Calculated properties

formation of IrF* and HF* from IrF2* and H* on the Si-terminated (011) facet of IrSi (unit cell with b < a < c) by rev-vdW-DF2 (remark: this method missed its lab check; an earlier saddle may be higher) -> activation barrier from the separately adsorbed reactants 0.10 eV
MoBr* + H* → Mo* + HBr* on Mo(110) by rev-vdW-DF2 (remark: this method missed its lab check; only an estimate, as no saddle converged; the top lies below the separated reactants or products) -> activation barrier from the separately adsorbed reactants 1.78 eV
reaction ZrCl4* + H* → ZrCl3* + HCl* on Si-terminated ZrSi2(021) (axes c < a < b) by optB88-vdW//rev-vdW-DF2 (remark: the same calculation in rev-vdW-DF2 missed its lab check; the saddle is mainly another motion than the bond's breaking) -> activation barrier from the separately adsorbed reactants 1.51 eV
reaction of adsorbed Cp with adsorbed atomic O to form adsorbed cyclo[CCHCHCHCH] and adsorbed OH on Ni(111) by optB88-vdW//rev-vdW-DF2 (remark: the same calculation in rev-vdW-DF2 missed its lab check) -> activation barrier from the separately adsorbed reactants 1.58 eV
Al(CH3)2* + WO2Cl2* → Al(CH3)2Cl* + WO2Cl* on W(110) by RPBE//rev-vdW-DF2 (remark: a pose with a barely broken bond is lower; only an estimate, as no saddle converged) -> activation barrier from the separately adsorbed reactants 0.17 eV
reaction Ta(N(CH3)2)* + H* → Ta* + HN(CH3)2* on Si-terminated TaSi2(10-12) by RPBE//rev-vdW-DF2 (remark: the saddle is only one stage's, and another may be higher; DFT didn't follow the whole path) -> activation barrier from the separately adsorbed reactants 1.82 eV
the reaction Mo(N(CH3)2)2N* + H* → Mo(N(CH3)2)N* + HN(CH3)2* on Mo/N-terminated β-Mo2N(001) by optB88-vdW//rev-vdW-DF2 (remark: the same calculation in rev-vdW-DF2 missed its lab check; the saddle is only one stage's, and another may be higher; DFT didn't follow the whole path) -> activation barrier from the separately adsorbed reactants 1.54 eV
the reaction Si3H8* + Cl* → SiH3SiH2SiH2* + HCl* on Co/Si-terminated CoSi(100) by rev-vdW-DF2 (remark: this method missed its lab check; an adsorbate has partly split) -> activation barrier from the separately adsorbed reactants 1.16 eV
surface reaction NbF5* + H* → NbF4* + HF* on the Si-terminated NbSi2(10-12) surface by RPBE//rev-vdW-DF2 (remark: the saddle is only one stage's, and another may be higher; the barrier may be too low, as DFT didn't follow the whole path; DFT didn't follow the whole path) -> activation barrier from the separately adsorbed reactants 1.55 eV
reaction WCl5* + SiI3* → WCl4* + SiClI3* on the Si-terminated tetragonal WSi2(112) surface by rev-vdW-DF2 (remark: this method missed its lab check; a much lower path may exist; a reactant or product has no intact minimum; further bonds break past the saddle) -> activation barrier from the separately adsorbed reactants 1.12 eV
CCH2CH2CH(O)CHC* + O* -> CCH2CHCH(O)CHC* + OH* on Ru (0001) by RPBE//rev-vdW-DF2 -> activation barrier from the separately adsorbed reactants 2.26 eV
surface reaction SiCH3* + H* → CH4* + Si* on the Cu(111) surface by RPBE//rev-vdW-DF2 (remark: only an estimate, as no saddle converged) -> activation barrier from the separately adsorbed reactants 2.33 eV
reaction TiCpCl3* + SiH3* → TiCpCl2* + SiH3Cl* on Si-terminated C54-TiSi2(111) by optB88-vdW//rev-vdW-DF2 (remark: the same calculation in rev-vdW-DF2 missed its lab check; only an estimate, as no saddle converged) -> activation barrier from the separately adsorbed reactants 0.54 eV
*Al(CH3)2Cl2 + *Ti(CH3)Cl2 → *Ti(CH3)2Cl2 + *Al(CH3)Cl2 on Al-terminated Al3Ti(110) by optB88-vdW//rev-vdW-DF2 (remark: the same calculation in rev-vdW-DF2 missed its lab check; close to its periodic image, so may depend on the cell's size; only an estimate, as no saddle converged) -> activation barrier from the separately adsorbed reactants 0.73 eV
the reaction MoI4* + SiCl3* → MoI3* + SiCl3I* on Si-terminated Mo3Si(110) by r2SCAN+rVV10//rev-vdW-DF2 (remark: the same calculation in rev-vdW-DF2 missed its lab check) -> activation barrier from the separately adsorbed reactants 0.65 eV
reaction Rh(cod)(Cp)* + O* → Rh(cyclo[CCHCHCHCH])(cod)* + OH* on Rh(111) precovered with 5.1 O per nm², 1.57 nm² cell, cod: 1,5-cyclooctadiene by r2SCAN+rVV10//rev-vdW-DF2 (remark: the same calculation in rev-vdW-DF2 missed its lab check on clean surfaces' barriers; the barrier may be too high, as the path starts above the reactants' lowest state; a lower path, on which other bonds change too, may exist; the slab's lower magnetic state isn't used) -> activation barrier from the separately adsorbed reactants 1.50 eV
*TaI5 + *AlCl3 → *AlCl3I + *TaI4 on Al-terminated Al3Ta(110) by optB88-vdW//rev-vdW-DF2 (remark: the same calculation in rev-vdW-DF2 missed its lab check; close to its periodic image, so may depend on the cell's size; further bonds break past the saddle) -> activation barrier from the separately adsorbed reactants 0.60 eV
Ti(NH2)Br2* + H* -> Ti(NH2)Br* + HBr* on N/Ti-terminated TiN (100) by RPBE//rev-vdW-DF2 (remark: the saddle is only one stage's, and another may be higher; freeing the products takes more than this barrier; DFT didn't follow the whole path; a reactant or product has no intact minimum) -> activation barrier from the separately adsorbed reactants 2.03 eV
CH3CH* + O* -> CH2CH* + OH* on Co (0001) by optB88-vdW//rev-vdW-DF2 (remark: the same calculation in rev-vdW-DF2 missed its lab check) -> activation barrier from the separately adsorbed reactants 1.28 eV
Al(N(CH3)2)2* + RhCl(CO)2* → Al(N(CH3)2)2Cl* + Rh(CO)2* on the Al/Rh-terminated RhAl(110) surface by optB88-vdW//rev-vdW-DF2 (remark: the same calculation in rev-vdW-DF2 missed its lab check) -> activation barrier from the separately adsorbed reactants 0.00 eV
CHC* + O* -> C2* + OH* on Ir (111) by optB88-vdW//rev-vdW-DF2 (remark: the same calculation in rev-vdW-DF2 missed its lab check) -> activation barrier from the separately adsorbed reactants 1.63 eV
reaction Sc(Me-amd)3* + H* → Sc(Me-amd)2* + HMe-amd* on Al/Sc-terminated Al3Sc(111), HMe-amd: N,N'-dimethylacetamidine, Me-amd: N,N'-dimethylacetamidinate by RPBE//rev-vdW-DF2 (remark: the saddle is only one stage's, and another may be higher; DFT didn't follow the whole path) -> activation barrier from the separately adsorbed reactants 1.25 eV
reaction Rh(acac)(CO)2* + H* → Rh(CO)2* + Hacac* on Si-terminated MnP-type RhSi(011) (axes b < a < c), Hacac: acetylacetone (enol), acac: acetylacetonate by RPBE//rev-vdW-DF2 (remark: only an estimate, as no saddle converged) -> activation barrier from the separately adsorbed reactants 0.69 eV
Langmuir–Hinshelwood step SiF* + H* → HF* + Si* on Ni/Si-terminated NiSi(111) by RPBE//rev-vdW-DF2 -> activation barrier from the separately adsorbed reactants 2.23 eV